Compound & Case & Theory & Remark & Bond length Zn-O [Å] & Shortest bond length Zn-N (to the adsorbate) [Å] & Longest bond length Zn-N (to the adsorbate) [Å] \\
\hline
bare w-ZnO(101̄0) & surface Zn atom (bonded to O, and to 2 N of the adsorbate; 1.5 Å above the adsorbate-free surface's top heavy atom) beside the adsorbed product of the step Hf(NMe2)3* → Hf(NMe2)2* + NMe2* (earlier: Hf(NMe2)4 dissociates at its bond to NMe2), adsorbed at a surface density of 0.75 × 10¹⁴ per cm² & r2SCAN+rVV10 & the product may have lower forms & 2.03 & 1.96 & 2.01 \\